Simulation summary

Bi migration along the Ti-terminated Rh(111)/TiN(111) coincidence interface, 16:13 coincidence cell, rotation angle 13.9°, TiN strained by -0.4% and -0.4% by GGA-PBEsol (remark: the same calculation in r2SCAN missed its lab check; an idealized interface) => segregation energy referenced to the solute's lowest-energy site in bulk Rh (negative values favor segregation) -0.43 eV
Ni-doped Σ9 (114)[1-10] symmetric tilt grain boundary in fcc Rh, 0.82 solutes per nm² of boundary by GGA-PBEsol (remark: the same calculation in r2SCAN missed its lab check) => impurity segregation energy at its preferred segregation site, relative to its preferred site in bulk rhodium (negative if bound) -0.26 eV